First-principles data

compound, functional, remark, result
LaBi(100) (Fm-3m) covered by TaB2(10-11) (P6/mmm), r2SCAN+rVV10, -, interface separation energy 1.45 J/m^2; minimum distance across the interface d_min 2.66 angstrom; contact potential 0.669 eV
TiO2(001) (anatase type) covered by Pb(001), r2SCAN+rVV10, this method failed a lab check: a work of adhesion's change between two substrates, work of interfacial separation per unit area 0.550 J/m^2; Wad (capped at 2γ_metal) 0.547 J/m^2; equilibrium contact angle 80.0 deg
Co2MnAl(110) (Fm-3m) covered by Co2MnGa(110) (Fm-3m), r2SCAN+rVV10, -, interface separation energy 5.10 J/m^2; minimum distance across the interface d_min 2.45 angstrom; contact potential -0.0211 eV
TiAl(101) (P4/mmm) covered by MgAg(110) (Pm-3m), r2SCAN+rVV10, -, interface separation energy 2.29 J/m^2; minimum distance across the interface d_min 2.55 angstrom; contact potential -0.223 eV
"Si(100) (Fd-3m) covered by Ca2AsI(0001) (R-3m), fit 4", r2SCAN+rVV10, -, interface separation energy 0.588 J/m^2; minimum distance across the interface d_min 2.59 angstrom; dipole-induced potential shift at the interface -0.304 eV
BeTe(110) (F-43m) covered by LaFeO3(100) (Pnma), r2SCAN+rVV10, -, interface separation energy 1.71 J/m^2; minimum distance across the interface d_min 1.55 angstrom; dipole-induced potential shift at the interface -1.70 eV
Sc2O2S(0001) (P6_3/mmc) covered by SiC(111)B (F-43m), r2SCAN+rVV10, -, interface separation energy 1.29 J/m^2; minimum distance across the interface d_min 1.70 angstrom; dipole-induced potential shift at the interface 1.68 eV
BaTiO3(110) (P4mm) covered by Co2FeGa(110) (Fm-3m), r2SCAN+rVV10, this method failed a lab check: work of separation, interface separation energy 1.24 J/m^2
Gd2Sn2O7(110) (Fd-3m) covered by Au(110) (Fm-3m), r2SCAN+rVV10, this method failed a lab check: work of separation, interface separation energy 0.845 J/m^2
GaSb(110) (F-43m) covered by Ag2O3(010) (Fdd2), r2SCAN+rVV10, -, interface separation energy 4.83 J/m^2; minimum distance across the interface d_min 1.77 angstrom; dipole-induced potential shift at the interface 1.77 eV
Zr3N4(100) (Pnma) covered by C(0001) (P6_3/mmc), r2SCAN+rVV10, this method failed a lab check: work of separation, interface separation energy 0.439 J/m^2
InBi(001) (P4/nmm) covered by PtSi(100) (Pnma), r2SCAN+rVV10, -, interface separation energy 1.15 J/m^2; minimum distance across the interface d_min 2.66 angstrom; contact potential 0.607 eV
RuGa2(111) (Fddd) covered by FeSe2(010) (Pnnm), r2SCAN+rVV10, -, interface separation energy 1.68 J/m^2; minimum distance across the interface d_min 2.31 angstrom; dipole-induced potential shift at the interface 0.309 eV
HfO2(110) (Fm-3m) covered by Nb2O5(100) (C2/c), r2SCAN+rVV10, -, interface separation energy 1.90 J/m^2; minimum distance across the interface d_min 1.96 angstrom; dipole-induced potential shift at the interface 1.82 eV
"P-3m1 SrMg2Bi2(10-11) on I-42m Zr3GeO8(101), fit 2", r2SCAN+rVV10, -, interface separation energy 1.34 J/m^2; minimum distance across the interface d_min 1.95 angstrom; dipole-induced potential shift at the interface 0.859 eV
LaZn5(10-10) (P6/mmm) covered by Na(100) (Im-3m), r2SCAN+rVV10, -, interface separation energy 1.09 J/m^2; minimum distance across the interface d_min 2.86 angstrom; contact potential -1.53 eV
"NaCl(100) (Fm-3m) covered by BeTe(110) (F-43m), fit 2", r2SCAN+rVV10, -, interface separation energy 0.201 J/m^2; minimum distance across the interface d_min 3.27 angstrom; dipole-induced potential shift at the interface 0.0725 eV
SrV2O6(100) (Pnma) covered by W2C(101) (Pbcn), r2SCAN+rVV10, this method failed a lab check: work of separation, interface separation energy 1.97 J/m^2
RbSmSe2(10-14) (R-3m) covered by NbN(100) (Fm-3m), r2SCAN+rVV10, this method failed a lab check: work of separation, interface separation energy 0.952 J/m^2
Pnma NiSi(011) on Pbcm CaNb2O4(011), r2SCAN+rVV10, this method failed a lab check: work of separation, interface separation energy 2.81 J/m^2
Zr2Ni(211) (I4/mcm) covered by YGe3(001) (Cmcm), r2SCAN+rVV10, -, interface separation energy 3.44 J/m^2; minimum distance across the interface d_min 2.30 angstrom; contact potential -0.221 eV
V2O5(001) (P2_1/m) covered by KPrO2(0001) (R-3m), r2SCAN+rVV10, -, interface separation energy 0.910 J/m^2; minimum distance across the interface d_min 2.94 angstrom; dipole-induced potential shift at the interface -5.47 eV
PtSe2(0001) (P-3m1) covered by In(101) (I4/mmm), r2SCAN+rVV10, -, interface separation energy 0.575 J/m^2; minimum distance across the interface d_min 2.89 angstrom; contact potential -0.928 eV
CuInSe2(101) (I-42d) covered by Si3N4(11-20) (P6_3/m), r2SCAN+rVV10, -, interface separation energy 1.68 J/m^2; minimum distance across the interface d_min 1.88 angstrom; dipole-induced potential shift at the interface 2.69 eV
TmN(100) (Fm-3m) covered by GeAsSe(001) (Pnna), r2SCAN+rVV10, -, interface separation energy 0.489 J/m^2; minimum distance across the interface d_min 3.01 angstrom; dipole-induced potential shift at the interface 0.592 eV
AgCd2GaS4(010) (Pmn2_1) covered by PrNbO4(22-1) (C2/c), r2SCAN+rVV10, -, interface separation energy 0.985 J/m^2; minimum distance across the interface d_min 2.29 angstrom; dipole-induced potential shift at the interface -0.375 eV
InGaN2(100) (Pmc2_1) [wurtzite (11-20)] covered by Cu2O(111) (Pn-3m), r2SCAN+rVV10, -, interface separation energy 1.85 J/m^2; minimum distance across the interface d_min 1.84 angstrom; dipole-induced potential shift at the interface 0.688 eV
VNi3(101) (I4/mmm) covered by Fe3Al(111) (Fm-3m), r2SCAN+rVV10, -, interface separation energy 5.27 J/m^2; minimum distance across the interface d_min 2.29 angstrom; contact potential -0.981 eV
Cu2GeSe3(010) (Cc) covered by KCl(110) (Fm-3m), r2SCAN+rVV10, -, interface separation energy 0.318 J/m^2; minimum distance across the interface d_min 2.28 angstrom; dipole-induced potential shift at the interface -1.20 eV
Cu(110) (Fm-3m) covered by Ni2Ge(100) (Pnma), r2SCAN+rVV10, -, interface separation energy 3.01 J/m^2; minimum distance across the interface d_min 2.35 angstrom; contact potential 0.296 eV
MnAl(001) (P4/mmm) covered by CrB4(101) (Pnnm), r2SCAN+rVV10, -, interface separation energy 3.86 J/m^2; minimum distance across the interface d_min 2.12 angstrom; contact potential 1.48 eV
Pnnm FeAs2(101) on I41/amd Mg2NF(001), r2SCAN+rVV10, -, interface separation energy 1.10 J/m^2; minimum distance across the interface d_min 2.09 angstrom; dipole-induced potential shift at the interface 2.12 eV